First-principles data

According to r²SCAN on HSE06 geometries, Mo on Al's site in wurtzite AlN (P63mc) (charge +2, spin 1/2, about Cs symmetry, nucleus: Al with 4 N at 1.87 to 1.96 Å, 3.2 Å from the atom with the most spin, mean of 2 alike) (remark: the isotropic part lacks core polarization) has a ²⁷Al isotropic hyperfine coupling constant of 16.8 MHz and an axial part b of the aluminum-27 hyperfine interaction (A∥ = A_iso + 2b) of 2.04 MHz.
According to r²SCAN on HSE06 geometries, an Al vacancy defect adjacent to interstitial H in θ-Al₂O₃ (C2/m) (charge -1, spin 1/2, on the Al site with 4 O at a mean 1.77 Å, about Cs symmetry, nucleus: Al with 6 O at 1.87 to 1.97 Å, part of the defect, 3.56 Å from the atom with the most spin) (remark: the isotropic part lacks core polarization) has a ²⁷Al isotropic hyperfine coupling constant of -1.26 MHz and an axial part b of the aluminum-27 hyperfine interaction (A∥ = A_iso + 2b) of 0.41 MHz.